{"compound": "Sc4GaC2Bi", "space_group": "P-6m2", "method": "DFT (LDA)", "remark": "doubtful: it includes the strain energy of another functional's geometry", "formation enthalpy [eV per atom]": -0.7}
{"compound": "GdLuTi4Ir4", "space_group": "Cmmm", "method": "DFT-PBEsol", "density of states within about 0.4 eV of the Fermi energy [states/eV per atom]": 0.919, "electron spin polarization in an energy window around E_F [%]": -6.18, "G_Hill [GPa]": 35.96, "Young's modulus E in the Hill approximation [GPa]": 100.3, "ω_max(Γ) of the simulation cell [cm-1]": 348.6, "maximum local spin moment [μ_B]": 7.101}